First-principles data

| compound | case | theory | remark | result |
|---|---|---|---|---|
| hydroxylated monoclinic HfO2(-111), with 2.3 terminal OH and 2.3 bridging OH per nm² | surface O atom (bonded to 3 Hf, and to Ta of the adsorbate; 1.2 Å below the adsorbate-free surface's top heavy atom) beside intact adsorbed TaF5, coverage 0.76 per nm² | r²SCAN ΔSCF on r²SCAN+rVV10 geometries | its lab check passed, but had no case like this; partly dissociated, with a bond stretched by over 18%; a bond of the surface opens | binding energy Eb of the oxygen 1s level with respect to the vacuum level of the surface without adsorbates (calibrated to one measured line) 535.90 eV; EB(O 1s) − EB(substrate O 1s) 0.70 eV; ΔBE_initial(O 1s) vs. substrate peak 0.47 eV; final-state (screening) contribution to the O 1s binding energy shift from the substrate line 0.23 eV |
| a-SiO₂ with 4.1 OH/nm² | reaction O-H* + O-VOCl2* → (O)2VOCl* + HCl (later ligand exchange; following O-H* + VOCl3 → O-VOCl2* + HCl; the grafted V is bonded to one O of the surface), slab model with a 1.45 nm² lateral cell | RPBE//r²SCAN+rVV10 | r2SCAN+rVV10 missed its lab check on barriers; one patch of a glass that a learned potential made | activation barrier relative to the start of the reaction pathway 0.91 eV; reverse barrier height with respect to the products in their adsorbed state 0.51 eV; overall activation energy, largest rise from any state to a later one, with desorption included 0.91 eV |